First-principles data

Calculations on Tc2Tb (P6_3/mmc) with r2SCAN yield a permittivity at 633 nm (ε1) of -7.4 and a permittivity at 633 nm (ε2) of 30.
With r2SCAN, we obtain for Mn13Si3 (P4mm) a mean Bader basin volume (Mn) of 11.9 Å³ and a mean Bader basin volume (Si) of 15.3 Å³.